Calculated properties

r2SCAN+rVV10 gives a single Ti adatom on bare β-Si3N4(0001) (including any reaction with the surface) (remark: this method missed its lab check; it reacts with the surface, and a lower structure may well be missing; the surface is metastable, as it has a lower form) an adatom adsorption energy vs. free atom, sign chosen so that positive means bound of 6.37 eV. r2SCAN+rVV10 predicts that Ir/NiSi(010) (single adatom, clean surface, Pnma setting with b shortest) (including any reaction with the surface) (remark: this method missed its lab check; may include a change of the surface itself; it reacts with the surface, and a lower structure may well be missing; the thin slab distorts; the surface is metastable, as it has a lower form) has an adatom adsorption energy vs. free atom, sign chosen so that positive means bound of 8.27 eV. HSE06+D3(BJ)//r2SCAN+rVV10 gives a single Ta adatom on bare GaAs(110) (including any reaction with the surface) (remark: the same calculation in r2SCAN+rVV10 missed its lab check; it reacts with the surface, and a lower structure may well be missing) an adatom adsorption energy vs. free atom, sign chosen so that positive means bound of 5.23 eV. HSE06+D3(BJ)//r2SCAN+rVV10 gives an individual niobium atom adsorbed on Si(111) whose outermost atoms are each terminated by one hydrogen atom (including any reaction with the surface) (remark: the same calculation in r2SCAN+rVV10 missed its lab check; it reacts with the surface, and a lower structure may well be missing) an adatom adsorption energy vs. free atom, sign chosen so that positive means bound of 3.50 eV. r2SCAN+rVV10 gives a single Cu adatom on clean α-MoO$_{3}$(010) (unreacted with the surface) (remark: this method missed its lab check; the program warned about an electronic state) an adatom adsorption energy vs. free atom, sign chosen so that positive means bound of 3.03 eV. RPBE gives a single Co adatom on uncoated RuO$_{2}$(110) (unreacted with the surface) (remark: the same calculation in r2SCAN+rVV10 missed its lab check; the slab's magnetism may be an artefact) an adatom adsorption energy vs. free atom, sign chosen so that positive means bound of 2.96 eV. HSE06+D3(BJ)//r2SCAN+rVV10 gives Sb/m-HfO$_{2}$(-111) (single adatom, clean surface) (unreacted with the surface) (remark: the same calculation in r2SCAN+rVV10 missed its lab check) an adatom adsorption energy vs. free atom, sign chosen so that positive means bound of 1.38 eV. rev-vdW-DF2 predicts that a single W adatom on bare bixbyite In2O3(111) (including any reaction with the surface) (remark: the same calculation in r2SCAN+rVV10 missed its lab check; it reacts with the surface, and a lower structure may well be missing) has an adatom adsorption energy vs. free atom, sign chosen so that positive means bound of 8.18 eV. DFT-PBEsol gives a single Sn adatom on Cu(100) (unreacted with the surface) (remark: the same calculation in r2SCAN+rVV10 missed its lab check; the program warned about an electronic state) an adatom adsorption energy vs. free atom, sign chosen so that positive means bound of 4.13 eV. rev-vdW-DF2 gives a single Ir adatom on α-cristobalite SiO2(101) with 2.4 OSiMe3 and 2.4 OH per nm² (unreacted with the surface) (remark: the same calculation in r2SCAN+rVV10 missed its lab check; may include a change of the surface itself; an atom lies within the surface; rests on an intact structure that is metastable against reacting with the surface) an adatom adsorption energy vs. free atom, sign chosen so that positive means bound of 1.96 eV. r2SCAN+rVV10 gives a single Pt adatom on a WSe$_{2}$ monolayer (unreacted with the surface) (remark: this method missed its lab check) an adatom adsorption energy vs. free atom, sign chosen so that positive means bound of 2.67 eV. RPBE gives a single In adatom on uncoated TiN(100) (unreacted with the surface) (remark: the same calculation in r2SCAN+rVV10 missed its lab check) an adatom adsorption energy vs. free atom, sign chosen so that positive means bound of 1.12 eV. RPBE predicts that an individual Al adatom on the Ru(0001) slab with all fcc sites occupied by H atoms (unreacted with the surface) (remark: the same calculation in r2SCAN+rVV10 missed its lab check) has an adatom adsorption energy vs. free atom, sign chosen so that positive means bound of 2.34 eV. rev-vdW-DF2 gives a single Rh adatom on uncoated MgO(100) (unreacted with the surface) (remark: the same calculation in r2SCAN+rVV10 missed its lab check) an adatom adsorption energy vs. free atom, sign chosen so that positive means bound of 1.72 eV. RPBE gives a platinum adatom on tungsten (110) (unreacted with the surface) (remark: the same calculation in r2SCAN+rVV10 missed its lab check) an adatom adsorption energy vs. free atom, sign chosen so that positive means bound of 5.88 eV. r2SCAN+rVV10 gives a tantalum adatom on iridium (111) (unreacted with the surface) (remark: this method missed its lab check) an adatom adsorption energy vs. free atom, sign chosen so that positive means bound of 8.33 eV. r2SCAN+rVV10 predicts that a single Ru adatom on uncoated AlN(10-10) (unreacted with the surface) (remark: this method missed its lab check) has an adatom adsorption energy vs. free atom, sign chosen so that positive means bound of 3.03 eV. r2SCAN+rVV10 predicts that a single Rh adatom on bare C54-TiSi2(001) (including any reaction with the surface) (remark: this method missed its lab check; may include a change of the surface itself; it reacts with the surface, and a lower structure may well be missing; the thin slab distorts; the surface is metastable, as it has a lower form) has an adatom adsorption energy vs. free atom, sign chosen so that positive means bound of 7.08 eV. rev-vdW-DF2 predicts that a single Rh adatom on bare Si0.5Ge0.5(100), with buckled dimers (p(2×2)) (including any reaction with the surface) (remark: the same calculation in r2SCAN+rVV10 missed its lab check; an atom lies within the surface; it reacts with the surface, and a lower structure may well be missing) has an adatom adsorption energy vs. free atom, sign chosen so that positive means bound of 5.55 eV. HSE06+D3(BJ)//r2SCAN+rVV10 predicts that a single Ir adatom on monolayer h-BN (unreacted with the surface) (remark: the same calculation in r2SCAN+rVV10 missed its lab check) has an adatom adsorption energy vs. free atom, sign chosen so that positive means bound of 0.78 eV. rev-vdW-DF2 predicts that a single Cu adatom on clean α-Al$_{2}$O$_{3}$(0001) (unreacted with the surface) (remark: the same calculation in r2SCAN+rVV10 missed its lab check) has an adatom adsorption energy vs. free atom, sign chosen so that positive means bound of 1.07 eV. r2SCAN+rVV10 predicts that a molybdenum adatom on aluminum (111) (unreacted with the surface) (remark: this method missed its lab check) has an adatom adsorption energy vs. free atom, sign chosen so that positive means bound of 2.59 eV. rev-vdW-DF2 predicts that a single Ir adatom on a WS$_{2}$ monolayer (unreacted with the surface) (remark: the same calculation in r2SCAN+rVV10 missed its lab check) has an adatom adsorption energy vs. free atom, sign chosen so that positive means bound of 3.09 eV. DFT-PBEsol gives a single Ir adatom on monolayer MoS2 (unreacted with the surface) (remark: the same calculation in r2SCAN+rVV10 missed its lab check) an adatom adsorption energy vs. free atom, sign chosen so that positive means bound of 4.08 eV.